Simulation summary

1. corundum-type dirhodium trioxide: PBE0 static ε_r 11.2
2. Zr3N4 (Pnma): r²SCAN+rVV10 maximum acousto-optic figure of merit M_2 for longitudinal waves 3.29 10⁻¹⁵ s³/kg, maximum n⁷p²/(ρv) for Brillouin scattering 648 10⁻⁹ m² s/kg, dn_avg/dP 0.72 10⁻³ per GPa, max. stress optical coefficient (SOC) 10.18 per TPa